Relaxed structures from a DFT study of these cases:
- (cyclopentadienyl)tris(dimethylamido)hafnium adsorbed on bare TiC(100)
- the reaction HfCp(NMe2)3 → Hf(C5H5)(NMe2)2* + NMe2* (HfCp(NMe2)3 = (cyclopentadienyl)tris(dimethylamido)hafnium) on bare TiC(100)
- the reaction HfCp(NMe2)3 → C11H22HfN3* + H* (by C-H scission; HfCp(NMe2)3 = (cyclopentadienyl)tris(dimethylamido)hafnium) on bare TiC(100)
- the reaction HfCp(NMe2)3 → Hf(NMe2)3* + C5H5* (HfCp(NMe2)3 = (cyclopentadienyl)tris(dimethylamido)hafnium) on bare TiC(100)

They can include metastable forms and reference structures, such as a clean host or a free molecule. Learned potentials proposed many of the starting structures, and made any amorphous part.

A slab (C63H23HfN3Ti52), relaxed in r2SCAN+rVV10 with the first 52 atoms held:
142
Lattice="11.0156 0 0 0 11.0156 0 0 0 27.5" pbc="T T F"
C 0 0 6
Ti 2.118 0.424 6
C 4.237 0.847 6
Ti 6.355 1.271 6
C 8.474 1.695 6
Ti 10.592 2.118 6
C 1.695 2.542 6
Ti 3.813 2.966 6
C 5.932 3.389 6
Ti 8.05 3.813 6
C 10.168 4.237 6
Ti 1.271 4.66 6
C 3.389 5.084 6
Ti 5.508 5.508 6
C 7.626 5.932 6
Ti 9.745 6.355 6
C 0.847 6.779 6
Ti 2.966 7.203 6
C 5.084 7.626 6
Ti 7.203 8.05 6
C 9.321 8.474 6
Ti 0.424 8.897 6
C 2.542 9.321 6
Ti 4.66 9.745 6
C 6.779 10.168 6
Ti 8.897 10.592 6
Ti 0 0 8.16
C 2.118 0.424 8.16
Ti 4.237 0.847 8.16
C 6.355 1.271 8.16
Ti 8.474 1.695 8.16
C 10.592 2.118 8.16
Ti 1.695 2.542 8.16
C 3.813 2.966 8.16
Ti 5.932 3.389 8.16
C 8.05 3.813 8.16
Ti 10.168 4.237 8.16
C 1.271 4.66 8.16
Ti 3.389 5.084 8.16
C 5.508 5.508 8.16
Ti 7.626 5.932 8.16
C 9.745 6.355 8.16
Ti 0.847 6.779 8.16
C 2.966 7.203 8.16
Ti 5.084 7.626 8.16
C 7.203 8.05 8.16
Ti 9.321 8.474 8.16
C 0.424 8.897 8.16
Ti 2.542 9.321 8.16
C 4.66 9.745 8.16
Ti 6.779 10.168 8.16
C 8.897 10.592 8.16
Ti 2.12 0.423 10.287
C 4.238 0.847 10.315
Ti 6.358 1.271 10.29
C 8.478 1.698 10.316
Ti 10.588 2.134 10.302
C 1.693 2.542 10.312
Ti 3.814 2.963 10.285
C 5.932 3.387 10.311
Ti 8.069 3.831 10.323
C 10.161 4.251 10.334
Ti 1.247 4.663 10.307
C 3.389 5.086 10.302
Ti 5.511 5.509 10.296
C 7.64 5.935 10.341
Ti 9.728 6.352 10.319
C 0.83 6.776 10.333
Ti 2.969 7.205 10.282
C 5.08 7.627 10.313
Ti 7.227 8.04 10.324
C 9.321 8.458 10.336
Ti 0.402 8.887 10.309
C 2.547 9.321 10.309
Ti 4.661 9.744 10.29
C 6.785 10.167 10.318
Ti 8.902 10.577 10.304
C 11.013 11.014 10.311
Ti 0.008 0.01 12.373
Ti 4.238 0.845 12.393
Ti 8.477 1.689 12.379
Ti 1.703 2.539 12.375
Ti 5.924 3.378 12.378
Ti 3.386 5.081 12.362
C 5.482 5.503 12.446
Ti 0.876 6.784 12.395
Ti 5.072 7.633 12.381
Ti 2.541 9.325 12.376
Ti 6.779 10.172 12.383
C 2.123 0.423 12.492
C 6.357 1.27 12.499
C 10.608 2.109 12.493
C 3.811 2.965 12.496
C 8.039 3.793 12.505
C 1.291 4.667 12.454
Ti 7.565 5.92 12.502
C 2.956 7.202 12.505
C 7.184 8.066 12.505
C 0.451 8.9 12.457
C 4.662 9.748 12.499
C 8.908 10.606 12.497
Ti 10.173 4.238 12.582
Ti 9.327 8.476 12.584
C 9.728 6.352 12.789
H 5.689 4.364 14.709
H 5.234 6.636 14.709
H 1.337 3.598 14.846
H 0.083 9.9 14.849
H 8.868 2.778 14.891
N 10.345 4.301 14.873
N 7.179 5.845 14.854
N 9.515 8.48 14.875
H 7.567 9.32 14.898
H 1.184 5.33 15.045
H 0.607 8.242 15.046
H 10.508 2.216 15.141
H 7.311 3.731 15.062
H 6.488 7.848 15.055
H 8.866 10.468 15.142
Hf 9.229 6.251 15.215
C 0.724 4.377 15.323
C 6.626 4.547 15.26
C 6.17 6.831 15.258
C 10.833 8.945 15.325
C 9.811 3.025 15.381
C 8.534 9.453 15.385
H 6.361 4.55 16.323
H 5.928 6.731 16.322
H 0.824 4.244 16.405
H 10.874 9.104 16.407
H 9.638 3.021 16.463
H 8.376 9.393 16.467
H 0.54 6.712 17.414
C 10.497 6.502 17.459
H 10.419 4.29 17.619
C 9.898 5.227 17.571
C 9.456 7.45 17.571
H 9.58 8.515 17.62
C 8.511 5.385 17.665
C 8.235 6.774 17.665
H 7.797 4.585 17.773
H 7.27 7.241 17.773

A slab (C63H23HfN3Ti52), relaxed in r2SCAN+rVV10 with the first 52 atoms held:
142
Lattice="11.0156 0 0 0 11.0156 0 0 0 27.5" pbc="T T F"
C 0 0 6
Ti 2.118 0.424 6
C 4.237 0.847 6
Ti 6.355 1.271 6
C 8.474 1.695 6
Ti 10.592 2.118 6
C 1.695 2.542 6
Ti 3.813 2.966 6
C 5.932 3.389 6
Ti 8.05 3.813 6
C 10.168 4.237 6
Ti 1.271 4.66 6
C 3.389 5.084 6
Ti 5.508 5.508 6
C 7.626 5.932 6
Ti 9.745 6.355 6
C 0.847 6.779 6
Ti 2.966 7.203 6
C 5.084 7.626 6
Ti 7.203 8.05 6
C 9.321 8.474 6
Ti 0.424 8.897 6
C 2.542 9.321 6
Ti 4.66 9.745 6
C 6.779 10.168 6
Ti 8.897 10.592 6
Ti 0 0 8.16
C 2.118 0.424 8.16
Ti 4.237 0.847 8.16
C 6.355 1.271 8.16
Ti 8.474 1.695 8.16
C 10.592 2.118 8.16
Ti 1.695 2.542 8.16
C 3.813 2.966 8.16
Ti 5.932 3.389 8.16
C 8.05 3.813 8.16
Ti 10.168 4.237 8.16
C 1.271 4.66 8.16
Ti 3.389 5.084 8.16
C 5.508 5.508 8.16
Ti 7.626 5.932 8.16
C 9.745 6.355 8.16
Ti 0.847 6.779 8.16
C 2.966 7.203 8.16
Ti 5.084 7.626 8.16
C 7.203 8.05 8.16
Ti 9.321 8.474 8.16
C 0.424 8.897 8.16
Ti 2.542 9.321 8.16
C 4.66 9.745 8.16
Ti 6.779 10.168 8.16
C 8.897 10.592 8.16
C 0.015 0 10.336
Ti 2.121 0.406 10.32
C 4.222 0.84 10.335
Ti 6.339 1.267 10.302
C 8.475 1.692 10.311
Ti 10.602 2.096 10.309
C 1.698 2.524 10.333
Ti 3.811 2.941 10.307
C 5.931 3.387 10.312
Ti 8.05 3.814 10.287
C 10.168 4.241 10.309
Ti 1.268 4.663 10.282
C 3.388 5.084 10.302
Ti 5.51 5.509 10.285
C 7.627 5.933 10.315
Ti 9.745 6.356 10.29
C 0.846 6.775 10.313
Ti 2.965 7.206 10.296
C 5.087 7.626 10.311
Ti 7.202 8.052 10.29
C 9.323 8.48 10.318
Ti 0.434 8.922 10.324
C 2.539 9.334 10.341
Ti 4.643 9.763 10.323
C 6.776 10.173 10.316
Ti 8.912 10.597 10.304
Ti 8.464 1.703 12.373
Ti 1.69 2.57 12.395
Ti 5.934 3.398 12.375
Ti 10.165 4.235 12.377
Ti 3.393 5.08 12.362
Ti 7.628 5.933 12.393
Ti 0.84 6.766 12.381
C 2.971 7.176 12.446
Ti 5.095 7.618 12.377
Ti 9.318 8.473 12.383
Ti 6.785 10.171 12.379
C 6.364 1.287 12.493
C 10.59 2.145 12.457
C 3.807 2.985 12.454
C 8.051 3.817 12.493
C 1.272 4.651 12.505
C 5.509 5.506 12.497
C 9.742 6.357 12.499
C 7.203 8.051 12.499
C 0.408 8.878 12.506
Ti 2.554 9.259 12.502
C 4.681 9.733 12.505
C 8.884 10.603 12.497
Ti 11.014 0.006 12.584
Ti 4.236 0.852 12.582
C 2.122 0.407 12.789
H 1.837 6.926 14.706
H 4.112 7.38 14.706
H 4.866 3.032 14.849
N 11.012 0.193 14.877
N 4.17 1.022 14.875
H 9.598 1.781 14.851
N 2.631 8.871 14.854
H 10.171 9.261 14.903
H 5.695 10.564 14.895
H 0.241 2.3 15.049
H 3.135 2.873 15.046
H 6.256 1.19 15.139
H 0.628 8.18 15.058
H 4.745 9.003 15.06
H 9.023 10.562 15.14
Hf 2.224 10.92 15.218
C 10.551 1.511 15.327
C 4.09 2.417 15.325
C 1.645 7.861 15.258
C 3.929 8.317 15.258
C 5.448 0.492 15.383
C 10.037 10.229 15.386
H 1.748 7.616 16.321
H 3.927 8.051 16.321
H 10.393 1.553 16.409
H 4.22 2.517 16.407
H 5.454 0.323 16.465
H 10.094 10.075 16.469
H 1.763 2.228 17.423
C 1.974 1.17 17.467
C 1.025 0.129 17.576
H 10.975 0.253 17.626
C 3.248 0.57 17.575
H 4.185 1.092 17.623
C 1.701 9.923 17.665
C 3.09 10.199 17.665
H 1.234 8.957 17.772
H 3.89 9.485 17.771

A slab (C63H23HfN3Ti52), relaxed in r2SCAN+rVV10 with the first 52 atoms held:
142
Lattice="11.0156 0 0 0 11.0156 0 0 0 27.5" pbc="T T F"
C 0 0 6
Ti 2.118 0.424 6
C 4.237 0.847 6
Ti 6.355 1.271 6
C 8.474 1.695 6
Ti 10.592 2.118 6
C 1.695 2.542 6
Ti 3.813 2.966 6
C 5.932 3.389 6
Ti 8.05 3.813 6
C 10.168 4.237 6
Ti 1.271 4.66 6
C 3.389 5.084 6
Ti 5.508 5.508 6
C 7.626 5.932 6
Ti 9.745 6.355 6
C 0.847 6.779 6
Ti 2.966 7.203 6
C 5.084 7.626 6
Ti 7.203 8.05 6
C 9.321 8.474 6
Ti 0.424 8.897 6
C 2.542 9.321 6
Ti 4.66 9.745 6
C 6.779 10.168 6
Ti 8.897 10.592 6
Ti 0 0 8.16
C 2.118 0.424 8.16
Ti 4.237 0.847 8.16
C 6.355 1.271 8.16
Ti 8.474 1.695 8.16
C 10.592 2.118 8.16
Ti 1.695 2.542 8.16
C 3.813 2.966 8.16
Ti 5.932 3.389 8.16
C 8.05 3.813 8.16
Ti 10.168 4.237 8.16
C 1.271 4.66 8.16
Ti 3.389 5.084 8.16
C 5.508 5.508 8.16
Ti 7.626 5.932 8.16
C 9.745 6.355 8.16
Ti 0.847 6.779 8.16
C 2.966 7.203 8.16
Ti 5.084 7.626 8.16
C 7.203 8.05 8.16
Ti 9.321 8.474 8.16
C 0.424 8.897 8.16
Ti 2.542 9.321 8.16
C 4.66 9.745 8.16
Ti 6.779 10.168 8.16
C 8.897 10.592 8.16
Ti 2.105 0.416 10.308
C 4.24 0.845 10.315
Ti 6.356 1.269 10.294
C 8.475 1.692 10.319
Ti 10.595 2.108 10.304
C 1.696 2.543 10.315
Ti 3.814 2.965 10.293
C 5.933 3.388 10.317
Ti 8.05 3.812 10.29
C 10.171 4.238 10.309
Ti 1.272 4.662 10.289
C 3.389 5.082 10.314
Ti 5.509 5.505 10.289
C 7.628 5.93 10.313
Ti 9.747 6.37 10.306
C 0.843 6.788 10.325
Ti 2.96 7.207 10.299
C 5.082 7.626 10.31
Ti 7.214 8.052 10.304
C 9.327 8.48 10.335
Ti 0.403 8.911 10.319
C 2.532 9.322 10.326
Ti 4.66 9.745 10.29
C 6.779 10.167 10.321
Ti 8.914 10.581 10.322
C 11.013 11.008 10.335
Ti 4.237 0.846 12.387
Ti 8.472 1.699 12.388
Ti 1.701 2.55 12.385
Ti 5.932 3.387 12.396
Ti 10.172 4.238 12.374
Ti 3.394 5.085 12.387
Ti 7.623 5.923 12.383
Ti 0.845 6.774 12.398
Ti 5.086 7.62 12.376
Ti 2.546 9.324 12.4
Ti 6.772 10.168 12.39
Ti 0.001 0.017 12.53
C 2.139 0.424 12.482
C 6.357 1.27 12.503
C 10.601 2.138 12.465
C 3.818 2.964 12.499
C 8.054 3.812 12.501
C 1.275 4.666 12.508
C 5.508 5.504 12.497
C 9.753 6.34 12.479
C 2.973 7.195 12.471
C 7.186 8.034 12.464
Ti 9.305 8.466 12.529
C 4.657 9.739 12.511
C 8.885 10.6 12.523
C 0.409 8.907 12.639
H 1.501 6.547 14.682
H 3.006 8.795 14.68
H 1.202 2.108 14.786
H 9.945 2.157 14.808
H 7.833 6.557 14.785
H 6.917 8.636 14.807
N 0.022 0.361 14.994
H 8.939 0.715 15.007
N 8.995 8.316 14.993
H 7.863 10.118 15.005
H 2.125 0.618 15.064
H 9.564 6.275 15.061
C 1.212 1.145 15.329
C 9.866 1.194 15.327
C 8.727 6.916 15.327
C 7.776 9.079 15.325
C 1.488 7.334 15.427
C 2.274 8.508 15.426
Hf 10.824 9.307 15.533
H 1.242 1.417 16.393
H 9.79 1.388 16.399
H 8.488 6.785 16.391
H 7.567 9.074 16.397
C 0.818 7.258 16.671
C 2.09 9.158 16.67
H 0.145 6.473 16.983
H 2.559 10.079 16.98
N 9.919 9.911 17.321
C 1.208 8.373 17.442
H 0.146 0.577 17.642
H 8.841 8.119 17.641
C 9.201 8.992 18.178
C 10.492 10.926 18.179
H 0.883 8.591 18.446
H 9.711 0.526 18.649
H 8.333 9.477 18.649
H 9.836 8.624 19.004
H 0.058 10.481 19.005

A slab (C63H23HfN3Ti52), relaxed in r2SCAN+rVV10 with the first 52 atoms held:
142
Lattice="11.0156 0 0 0 11.0156 0 0 0 27.5" pbc="T T F"
C 0 0 6
Ti 2.118 0.424 6
C 4.237 0.847 6
Ti 6.355 1.271 6
C 8.474 1.695 6
Ti 10.592 2.118 6
C 1.695 2.542 6
Ti 3.813 2.966 6
C 5.932 3.389 6
Ti 8.05 3.813 6
C 10.168 4.237 6
Ti 1.271 4.66 6
C 3.389 5.084 6
Ti 5.508 5.508 6
C 7.626 5.932 6
Ti 9.745 6.355 6
C 0.847 6.779 6
Ti 2.966 7.203 6
C 5.084 7.626 6
Ti 7.203 8.05 6
C 9.321 8.474 6
Ti 0.424 8.897 6
C 2.542 9.321 6
Ti 4.66 9.745 6
C 6.779 10.168 6
Ti 8.897 10.592 6
Ti 0 0 8.16
C 2.118 0.424 8.16
Ti 4.237 0.847 8.16
C 6.355 1.271 8.16
Ti 8.474 1.695 8.16
C 10.592 2.118 8.16
Ti 1.695 2.542 8.16
C 3.813 2.966 8.16
Ti 5.932 3.389 8.16
C 8.05 3.813 8.16
Ti 10.168 4.237 8.16
C 1.271 4.66 8.16
Ti 3.389 5.084 8.16
C 5.508 5.508 8.16
Ti 7.626 5.932 8.16
C 9.745 6.355 8.16
Ti 0.847 6.779 8.16
C 2.966 7.203 8.16
Ti 5.084 7.626 8.16
C 7.203 8.05 8.16
Ti 9.321 8.474 8.16
C 0.424 8.897 8.16
Ti 2.542 9.321 8.16
C 4.66 9.745 8.16
Ti 6.779 10.168 8.16
C 8.897 10.592 8.16
C 0 0 10.319
Ti 2.119 0.424 10.298
C 4.237 0.847 10.32
Ti 6.355 1.273 10.296
C 8.474 1.696 10.32
Ti 10.591 2.119 10.298
C 1.695 2.541 10.319
Ti 3.814 2.965 10.296
C 5.932 3.388 10.319
Ti 8.051 3.815 10.3
C 10.168 4.237 10.319
Ti 1.269 4.662 10.298
C 3.389 5.084 10.318
Ti 5.51 5.51 10.301
C 7.626 5.932 10.324
Ti 9.744 6.354 10.301
C 0.848 6.78 10.319
Ti 2.966 7.203 10.3
C 5.084 7.627 10.321
Ti 7.201 8.047 10.299
C 9.322 8.474 10.319
Ti 0.424 8.896 10.298
C 2.542 9.321 10.322
Ti 4.66 9.742 10.298
C 6.778 10.169 10.317
Ti 8.898 10.592 10.296
Ti 0 0.001 12.396
Ti 4.238 0.847 12.399
Ti 8.473 1.694 12.4
Ti 1.696 2.542 12.397
Ti 5.932 3.391 12.397
Ti 10.167 4.235 12.403
Ti 3.389 5.08 12.39
Ti 7.628 5.935 12.416
Ti 0.848 6.779 12.407
Ti 5.084 7.625 12.414
Ti 9.32 8.473 12.395
Ti 2.541 9.322 12.4
Ti 6.78 10.17 12.386
C 2.119 0.423 12.504
C 6.356 1.27 12.503
C 10.592 2.117 12.504
C 3.814 2.965 12.504
C 8.048 3.813 12.508
C 1.276 4.655 12.495
C 5.509 5.502 12.488
C 9.743 6.357 12.496
C 2.964 7.201 12.505
C 7.205 8.055 12.5
C 0.423 8.9 12.51
C 4.661 9.746 12.508
C 8.897 10.593 12.5
H 10.27 4.441 14.744
H 0.751 6.224 14.707
H 4.919 6.837 14.694
H 7.455 9.674 15.114
H 5.743 4.687 15.171
H 10.102 9.364 15.194
H 5.762 8.305 15.264
C 5.466 7.294 15.542
C 0.432 6.571 15.711
C 9.995 4.715 15.782
H 0.536 7.652 15.753
N 6.596 6.475 15.922
H 8.981 4.347 15.95
N 10.105 6.139 15.993
C 9.432 9.304 16.042
C 8.034 9.472 16.003
C 6.135 5.105 16.111
H 4.718 7.366 16.35
H 10.68 4.145 16.427
H 1.163 6.117 16.4
H 6.937 4.456 16.468
Hf 8.421 7.054 16.732
H 5.321 5.059 16.851
C 7.53 9.314 17.316
C 9.801 9.042 17.385
H 6.492 9.374 17.61
H 10.801 8.853 17.745
C 8.627 9.059 18.174
N 8.297 5.962 18.449
H 10.305 5.379 18.59
H 6.267 6.453 18.693
C 9.404 5.418 19.204
H 8.576 8.89 19.239
C 7.098 6.024 19.26
H 9.184 4.399 19.556
H 6.789 5.023 19.595
H 9.629 6.022 20.099
H 7.242 6.637 20.165

A slab (C63H23HfN3Ti52), relaxed in r2SCAN+rVV10 with the first 52 atoms held:
142
Lattice="11.0156 0 0 0 11.0156 0 0 0 27.5" pbc="T T F"
C 0 0 6
Ti 2.118 0.424 6
C 4.237 0.847 6
Ti 6.355 1.271 6
C 8.474 1.695 6
Ti 10.592 2.118 6
C 1.695 2.542 6
Ti 3.813 2.966 6
C 5.932 3.389 6
Ti 8.05 3.813 6
C 10.168 4.237 6
Ti 1.271 4.66 6
C 3.389 5.084 6
Ti 5.508 5.508 6
C 7.626 5.932 6
Ti 9.745 6.355 6
C 0.847 6.779 6
Ti 2.966 7.203 6
C 5.084 7.626 6
Ti 7.203 8.05 6
C 9.321 8.474 6
Ti 0.424 8.897 6
C 2.542 9.321 6
Ti 4.66 9.745 6
C 6.779 10.168 6
Ti 8.897 10.592 6
Ti 0 0 8.16
C 2.118 0.424 8.16
Ti 4.237 0.847 8.16
C 6.355 1.271 8.16
Ti 8.474 1.695 8.16
C 10.592 2.118 8.16
Ti 1.695 2.542 8.16
C 3.813 2.966 8.16
Ti 5.932 3.389 8.16
C 8.05 3.813 8.16
Ti 10.168 4.237 8.16
C 1.271 4.66 8.16
Ti 3.389 5.084 8.16
C 5.508 5.508 8.16
Ti 7.626 5.932 8.16
C 9.745 6.355 8.16
Ti 0.847 6.779 8.16
C 2.966 7.203 8.16
Ti 5.084 7.626 8.16
C 7.203 8.05 8.16
Ti 9.321 8.474 8.16
C 0.424 8.897 8.16
Ti 2.542 9.321 8.16
C 4.66 9.745 8.16
Ti 6.779 10.168 8.16
C 8.897 10.592 8.16
Ti 2.117 0.421 10.297
C 4.238 0.847 10.317
Ti 6.357 1.27 10.296
C 8.474 1.695 10.317
Ti 10.59 2.118 10.292
C 1.695 2.543 10.315
Ti 3.815 2.966 10.294
C 5.932 3.39 10.319
Ti 8.049 3.814 10.293
C 10.168 4.236 10.313
Ti 1.271 4.662 10.292
C 3.39 5.085 10.318
Ti 5.508 5.508 10.293
C 7.628 5.933 10.32
Ti 9.742 6.372 10.31
C 0.845 6.783 10.322
Ti 2.965 7.205 10.296
C 5.081 7.627 10.314
Ti 7.219 8.054 10.312
C 9.323 8.474 10.332
Ti 0.407 8.894 10.311
C 2.54 9.321 10.322
Ti 4.66 9.745 10.294
C 6.781 10.168 10.322
Ti 8.903 10.576 10.312
C 11.013 11.011 10.323
Ti 0 0.011 12.402
Ti 4.236 0.848 12.392
Ti 8.473 1.696 12.39
Ti 1.698 2.548 12.384
Ti 5.932 3.389 12.397
Ti 10.168 4.235 12.379
Ti 3.392 5.084 12.393
Ti 7.622 5.927 12.394
Ti 0.849 6.774 12.395
Ti 5.085 7.627 12.384
Ti 2.541 9.321 12.398
Ti 6.775 10.17 12.397
C 2.125 0.428 12.488
C 6.356 1.272 12.503
C 10.593 2.124 12.494
C 3.814 2.966 12.501
C 8.05 3.813 12.504
C 1.273 4.657 12.494
C 5.508 5.508 12.502
C 9.754 6.34 12.498
C 2.968 7.201 12.502
C 7.185 8.047 12.475
C 0.429 8.896 12.542
C 4.659 9.745 12.508
C 8.899 10.605 12.514
Ti 9.323 8.469 12.569
H 0.629 0.666 14.589
H 0.654 5.743 14.756
H 7.425 6.933 14.753
H 7.06 9.157 14.827
H 9.033 6.202 14.983
N 9.004 8.328 15.01
H 2.802 0.029 15.18
H 2.71 7.393 15.239
H 8.329 10.345 15.167
C 8.384 7.02 15.293
H 10.218 10.872 15.282
C 7.992 9.334 15.391
C 0.231 0.18 15.496
C 0.853 6.267 15.684
N 1.075 10.092 15.903
C 1.96 7.1 15.96
C 2.445 10.514 16.072
Hf 10.87 8.527 16.214
H 3.099 9.66 16.241
H 0.162 0.975 16.256
H 8.13 6.894 16.357
H 7.738 9.278 16.456
H 2.548 0.187 16.925
C 0.094 6.139 16.878
H 10.212 5.551 17
C 1.886 7.487 17.319
H 2.568 8.145 17.834
C 0.743 6.885 17.888
N 10.005 9.312 17.893
H 8.696 7.669 18.102
H 0.274 10.95 18.179
C 9.036 8.55 18.651
C 10.522 10.389 18.71
H 0.412 6.993 18.909
H 8.145 9.15 18.886
H 9.723 0.071 19.003
H 9.452 8.201 19.61
H 10.969 10.007 19.642

A slab (C63H23HfN3Ti52), relaxed in r2SCAN+rVV10 with the first 52 atoms held:
142
Lattice="11.0156 0 0 0 11.0156 0 0 0 27.5" pbc="T T F"
C 0 0 6
Ti 2.118 0.424 6
C 4.237 0.847 6
Ti 6.355 1.271 6
C 8.474 1.695 6
Ti 10.592 2.118 6
C 1.695 2.542 6
Ti 3.813 2.966 6
C 5.932 3.389 6
Ti 8.05 3.813 6
C 10.168 4.237 6
Ti 1.271 4.66 6
C 3.389 5.084 6
Ti 5.508 5.508 6
C 7.626 5.932 6
Ti 9.745 6.355 6
C 0.847 6.779 6
Ti 2.966 7.203 6
C 5.084 7.626 6
Ti 7.203 8.05 6
C 9.321 8.474 6
Ti 0.424 8.897 6
C 2.542 9.321 6
Ti 4.66 9.745 6
C 6.779 10.168 6
Ti 8.897 10.592 6
Ti 0 0 8.16
C 2.118 0.424 8.16
Ti 4.237 0.847 8.16
C 6.355 1.271 8.16
Ti 8.474 1.695 8.16
C 10.592 2.118 8.16
Ti 1.695 2.542 8.16
C 3.813 2.966 8.16
Ti 5.932 3.389 8.16
C 8.05 3.813 8.16
Ti 10.168 4.237 8.16
C 1.271 4.66 8.16
Ti 3.389 5.084 8.16
C 5.508 5.508 8.16
Ti 7.626 5.932 8.16
C 9.745 6.355 8.16
Ti 0.847 6.779 8.16
C 2.966 7.203 8.16
Ti 5.084 7.626 8.16
C 7.203 8.05 8.16
Ti 9.321 8.474 8.16
C 0.424 8.897 8.16
Ti 2.542 9.321 8.16
C 4.66 9.745 8.16
Ti 6.779 10.168 8.16
C 8.897 10.592 8.16
Ti 2.123 0.409 10.304
C 4.234 0.846 10.311
Ti 6.356 1.27 10.287
C 8.475 1.694 10.315
Ti 10.595 2.119 10.29
C 1.699 2.545 10.316
Ti 3.809 2.982 10.302
C 5.929 3.39 10.312
Ti 8.051 3.811 10.285
C 10.169 4.234 10.311
Ti 1.29 4.678 10.323
C 3.382 5.099 10.335
Ti 5.484 5.51 10.307
C 7.626 5.933 10.302
Ti 9.748 6.356 10.296
C 0.861 6.782 10.341
Ti 2.949 7.2 10.32
C 5.066 7.623 10.333
Ti 7.205 8.053 10.282
C 9.317 8.475 10.313
Ti 0.448 8.887 10.324
C 2.542 9.306 10.336
Ti 4.639 9.735 10.309
C 6.783 10.168 10.309
Ti 8.898 10.591 10.29
C 0.006 11.014 10.318
Ti 0 0.004 12.383
Ti 4.245 0.857 12.373
Ti 8.475 1.692 12.393
Ti 1.698 2.536 12.379
Ti 5.94 3.387 12.375
Ti 10.161 4.226 12.378
Ti 7.623 5.928 12.362
C 9.718 6.35 12.446
Ti 5.112 7.631 12.394
Ti 9.309 8.481 12.381
Ti 6.777 10.172 12.377
C 2.129 0.437 12.497
C 6.359 1.27 12.493
C 10.594 2.118 12.499
C 3.829 2.957 12.494
C 8.048 3.812 12.497
C 1.26 4.64 12.505
C 5.528 5.514 12.453
Ti 0.786 6.767 12.503
C 7.193 8.049 12.505
C 0.405 8.913 12.505
C 4.687 9.747 12.457
C 8.899 10.595 12.499
Ti 3.394 5.085 12.581
Ti 2.548 9.323 12.583
C 2.95 7.2 12.788
H 9.927 5.205 14.707
H 9.466 7.478 14.705
H 5.581 4.468 14.846
H 2.098 3.627 14.903
N 3.568 5.156 14.877
N 0.397 6.691 14.855
N 2.73 9.327 14.877
H 0.781 10.162 14.896
H 4.311 10.75 14.852
H 5.415 6.199 15.043
H 2.077 0.299 15.139
H 3.742 3.071 15.14
H 0.536 4.577 15.064
H 10.716 8.692 15.056
H 4.838 9.093 15.051
Hf 2.446 7.1 15.219
C 4.963 5.242 15.323
C 10.863 5.391 15.26
C 10.4 7.675 15.257
C 4.046 9.794 15.328
C 3.043 3.877 15.386
C 1.747 10.299 15.383
H 10.595 5.394 16.323
H 10.155 7.573 16.32
H 5.066 5.113 16.405
H 4.086 9.953 16.41
H 2.879 3.871 16.47
H 1.588 10.241 16.466
H 4.768 7.575 17.424
C 3.711 7.358 17.467
H 3.648 5.146 17.625
C 3.121 6.079 17.576
C 2.664 8.3 17.575
H 2.781 9.365 17.624
C 1.732 6.228 17.664
C 1.447 7.615 17.664
H 1.024 5.423 17.769
H 0.478 8.076 17.769
